Calculated properties

Crystal; Space group; Functional; Remark; Enthalpy of mixing ΔH_mix from the I4̄ end members BeZn₄Te₅ and BeHg₄Te₅ [meV atom⁻¹]
BeZn₃HgTe₅; P1, triclinic; LDA; doubtful: it includes the strain energy of another functional's geometry; 2.495